First-principles data

[DFT (r2SCAN)] Ta [Im-3m], Zr substituting for Ta at the unstable stacking fault for 1/2[1-11] slip on (110): Bader charge of Zr at the site nearest the fault plane = 0.92 e, nearest-neighbour distance of Zr at the site closest to the fault plane = 2.897 Å, net atomic charge of Zr from Bader analysis, far from the fault = 0.96 e, distance between Zr and its closest neighboring atom, far from the fault = 2.92 Å, ΔV_rel at a site remote from the fault plane = 4.0 Å^3
[DFT (r2SCAN)] monoclinic ZrO2 [P21/c], La on Zr's site next to interstitial H, charge 0: net Bader charge of one zirconium atom located 4.4 Å from the centre of the defect = 2.66 e, net Bader charge of one oxygen atom located 4.6 Å from the centre of the defect = -1.35 e, net Bader charge of one oxygen atom located 4.7 Å from the centre of the defect = -1.35 e